Calculations on the (100) surface of YHOSe (space group P21/m) (10.3 Å film) with HSE06 yield an ionization potential (IP) of 5.8 eV.
With rVV10, we obtain for a free-standing 2D crystal of monoclinic CaOCl (space group C2/m) (2-layer-thick film) an ionization potential (IP) of 7.5 eV.